DFT results

Q: What does r2SCAN+rVV10 give for the C3H3F3NNaO3S (100) surface [Pnma] (top layer HF, then 2 F, from the bulk band edges)?
A: The electron affinity is 0.3 eV.

Task: estimate the r²SCAN result for the (01-12) surface of Sr4PdO6 [R-3c] (ending in half a plane of Sr over O, from the bulk band edges).
Answer: electron affinity 0.2 eV

Q: What does r²SCAN give for the (100) surface of Pb2UTeO8 [P21/c] (ending in half a plane of Pb over 2 O, from the bulk band edges)?
A: The electron affinity is 3.3 eV.

Q: What does r²SCAN give for the La3BiO7 (011) surface [Cmcm] (top layer 2 O, then O and 2 O, from the bulk band edges)?
A: The electron affinity is 4.2 eV.

Q: What does r²SCAN give for the CaPd3Ti4O12 (310) surface [Im-3] (top layer 2 Pd (out of Pd2Ti2), then 3 O, from the bulk band edges)?
A: The electron affinity is 4.7 eV.

Task: estimate the r²SCAN result for the (110) surface of monoclinic wolframite-type CuWO4 [P2/c] (ending in O over O, from the bulk band edges).
Answer: electron affinity 6.8 eV

Task: estimate the r2SCAN+rVV10 result for the (01-12) surface of CdS [R3m] (ending in half a plane of Cd over S and S, from the bulk band edges).
Answer: electron affinity 4.8 eV
Measurements on CdS (P63mc) find an electron affinity of 4.5 eV (n-type).

Q: What does r2SCAN+rVV10 give for the HgAs2 (0001) surface [P-3m1] (top layer Hg, then As, from the bulk band edges)?
A: The electron affinity is 4.5 eV.

Task: estimate the r²SCAN result for the CsSbClF3 (112) surface [I-42m] (top layer half a layer of Cl, then Cs, from the bulk band edges).
Answer: electron affinity 1.9 eV

Q: What does HSE06 give for the (001) surface of Ruddlesden–Popper Sr3Ti2O7 [I4/mmm] (ending in O over Sr, from the bulk band edges)?
A: The electron affinity is 1.2 eV.

Task: estimate the r2SCAN+rVV10 result for the CdZnTe2 (110) surface [I-42d] (top layer Te, then CdZn, from the bulk band edges).
Answer: electron affinity 4.0 eV

Q: What does HSE06 give for the CaCu2O4 (010) surface [Pmna] (top layer half a layer of O, then Cu, from the bulk band edges)?
A: The electron affinity is 7.2 eV.

Task: estimate the r2SCAN+rVV10 result for the KYGeS4 (001) surface [P21] (top layer K, then S, from the bulk band edges).
Answer: electron affinity 1.6 eV

Task: estimate the HSE06 result for the NaSr3TaO6 (01-12) surface [R-3c] (top layer half a layer of NaSr, then O, from the bulk band edges).
Answer: electron affinity -1.6 eV

Q: What does HSE06 give for the Cu2MgSiSeS3 (11-2) surface [Cm] (top layer Cu, then S, from the bulk band edges)?
A: The electron affinity is 3.2 eV.

Q: What does HSE06 give for a (100) slab of Ni3Mo2O8(SeO3) [P-1] (top layer O, then Ni, O, O and MoO, from the bulk band edges)?
A: The electron affinity is 3.8 eV.

Task: estimate the r²SCAN result for the CeHf7O16 (11-3) surface [P-1] (top layer 4 O, then 4 O and 3 O, from the bulk band edges).
Answer: electron affinity 4.8 eV

Q: What does r2SCAN+rVV10 give for the (001) surface of Mg2Sn2As3P [C2] (ending in half a plane of As over Mg, from the bulk band edges)?
A: The electron affinity is 3.6 eV.

Q: What does r²SCAN give for the Ca2TiO4 (010) surface [Pnma] (top layer half a layer of Ca, then O, from the bulk band edges)?
A: The electron affinity is 1.0 eV.

Q: What does HSE06 give for the Zn2Si2As3P (11-1) surface [C2] (top layer ZnSiAsP, then ZnAs, from the bulk band edges)?
A: The electron affinity is 3.7 eV.

Q: What does r2SCAN+rVV10 give for the tetraindium tritelluride (010) surface [Pnnm] (top layer Te, then In, In and Te, from the bulk band edges)?
A: The electron affinity is 4.2 eV.

Q: What does r2SCAN+rVV10 give for the (211) surface of BaS [Pm-3m] (ending in BaS over BaS, from the bulk band edges)?
A: The electron affinity is 2.5 eV.
Measurements on BaS (cubic, Fm-3m) find an electron affinity of 0.84 eV (800 K).

Task: estimate the r²SCAN result for the (10-1) surface of Sc2Se3 [C2/m] (ending in Sc2Se3 over Sc2Se3, from the bulk band edges).
Answer: electron affinity 4.5 eV

Task: estimate the HSE06 result for the (100) surface of beta-Sr2CrO4 [Pna21] (ending in O over Sr (out of SrO) and SrO, from the bulk band edges).
Answer: electron affinity 0.7 eV

Q: What does HSE06 give for the SnP2N4 (100) surface [Cmm2] (top layer half a layer of Sn4N4, then 4 P, from the bulk band edges)?
A: The electron affinity is 2.1 eV.

Q: What does r2SCAN+rVV10 give for the C3H6N7NaO2 (11-2) surface [C2/c] (top layer half a layer of Na2H6, then CH2NO2, from the bulk band edges)?
A: The electron affinity is 2.0 eV.

Q: What does r²SCAN give for the lanthanum zirconium oxide (110) surface [C2/m] (top layer O, then O and La, from the bulk band edges)?
A: The electron affinity is 2.1 eV.

Q: What does r²SCAN give for the ScIn(BO3)2 (01-12) surface [R-3] (top layer half a layer of B2O2, then 2 O, from the bulk band edges)?
A: The electron affinity is 3.4 eV.

Task: estimate the r2SCAN+rVV10 result for the (101) surface of Mg3TeSe2 [Cc] (ending in Mg over MgTeSe2, from the bulk band edges).
Answer: electron affinity 3.3 eV

Task: estimate the r²SCAN result for the β-Gd2B4O9 (10-1) surface (top layer BO, then O, from the bulk band edges).
Answer: electron affinity 2.9 eV

Task: estimate the r²SCAN result for the LaCu7O12 (211) surface [Im-3] (top layer O, then O and O, from the bulk band edges).
Answer: electron affinity 6.8 eV

Task: estimate the HSE06 result for the α-copper(II) orthovanadate (010) surface [P-1] (top layer O (out of VO2), then VO (out of VO2) and CuO, from the bulk band edges).
Answer: electron affinity 6.0 eV